DFT results

The As$_{Se}$ defect in PtSeTe in #156 (1 in every 9 substituted) was studied in GGA-PBE, where its substitution energy equals 0.19 eV.
The Sn$_{Sb}$ defect in Ir$_{2}$SbAsS$_{2}$ in #4 (1 in every 4 substituted) was studied in GGA-PBE (remark: doubtful: it includes the strain energy of another functional's geometry), where its substitution energy equals 0.92 eV.
The In$_{Zn}$ defect in Ga$_{2}$ZnO$_{4}$ in #141 (1 in every 4 substituted) was studied in GGA-PBE (remark: doubtful: it includes the strain energy of another functional's geometry), where its substitution energy equals 1.30 eV.
Bi substituting for As in ilmenite-type LiAsO3 in R-3 (1 in 8) was studied in RPBE+D3 (remark: doubtful: it includes the strain energy of another functional's geometry), where its substitution energy equals 2.17 eV.
Sc substituting for Zr in C15 ZrV2 in Fd-3m (1 in 8) was studied in GGA-PBEsol, where its substitution energy equals 0.72 eV.
The Fe$_{Ti}$ defect in pyrophanite (TiMnO$_{3}$) (1 in every 8 substituted) was studied in GGA-PBEsol, where its substitution energy equals 5.27 eV.
Within GGA-PBEsol, the Sn$_{Si}$ defect (8-fold site) in Ca$_{5}$Si$_{3}$ in #69 (1 in every 12 substituted) is found to have a substitution energy of -0.86 eV.
The Bi$_{Ge}$ defect in Sn$_{2}$CGe in #156 (1 in every 9 substituted) was studied in PET-OMat-S (machine-learned potential), where its substitution energy equals 1.04 eV.